At the r2SCAN meta-GGA level, GeB2O3F2 (space group #157) shows a crystal density of 3.77 g/cm^3, a signed distance to the hull of all other phases (positive above) of -11 meV atom⁻¹ and an E_coh of 5.74 eV/atom.

At the r2SCAN+rVV10 level, TlHgO (space group #12) shows a bulk modulus K of 28 GPa.

At the r2SCAN meta-GGA level, Sb2O5 (space group #15) shows a crystal density of 6.65 g/cm^3, a signed distance to the hull of all other phases (positive above) of -127 meV atom⁻¹ and an E_coh of 4.17 eV/atom. In experiments on it, the density is 6.7 g/cm³ and the cohesive energy is 4.2 eV per atom.

According to r2SCAN meta-GGA, Sr2NiSbO6 (space group I4/m) has a maximum local moment m_max of 0.93 μB, a μ0M of 0.10 T and a min(E_non-FM) − EFM of 2 meV per magnetic atom.

At the r2SCAN meta-GGA level, FeCoB (space group #180) shows a cell volume per atom of 8.8 A^3/atom.

According to r2SCAN meta-GGA, LiMn2O4 (space group Imma) has a magnetization M of 0.00 Bohr magnetons per atom.

According to r2SCAN+rVV10, Gd2CI2 (space group #164) has a computed electronic band gap of 0.74 eV.

At the r2SCAN+U level, Fe2V4O13 (space group P-1) shows a maximum local moment m_max of 3.86 μB, a μ0M of 0.00 T and a min(E_non-FM) − EFM of -9 meV per magnetic atom.